Simulation summary

GaBNP, Ge-on-Ga substitution (GeGa) in a sheet, 1-in-8 replacement by r2SCAN+D3(BJ) → workfunction 3.43 eV
AgCuNiSn (10-10) [R-3m], 5.0 Å thick film by LDA → workfunction 4.60 eV
Ti5WRu6, (001) film, about 13 Å thick ({110} on the underlying cubic axes) by r2SCAN → workfunction 4.58 eV
Sr2Ag3In6 (10-10) [P-62m], 14.6 Å thick film by PBEsol → workfunction 3.43 eV
Nb2Se (100) [C2/m], 6.9 Å thick film by r2SCAN+SOC → workfunction 3.81 eV
Ti4Nb4Rh [I4/mmm], (110) surface, 13.6 Å film by r2SCAN → workfunction 4.76 eV
Zr3Ir2RhAl3 [P-62m], (10-10) surface, 12.2 Å film by PBEsol → workfunction 4.06 eV
BaRuRhP2 [I-4m2], (100) surface, 5.9 Å film by PBEsol → workfunction 3.98 eV